Compound	System	Theory	Remark	Integrated IR absorption intensity per cell, polarised along the surface normal [km/mol]
Si(001)-2×1 with adsorbed H on all spectator sites	band of the Si-H stretch of SiH2 bonded to Cl and Ge (2 modes per cell) at the reacting site after the step SiH2Cl2(g) → SiH2Cl* + Cl* (at neighbouring atoms of two dimers in one row (bare Ge and bare Ge)), 2.4 nm² surface cell	r²SCAN+rVV10	not checked against measurements; this method's intensities are noisy on Si and Ge, and weak ones by twofold or more; the product may have lower forms	28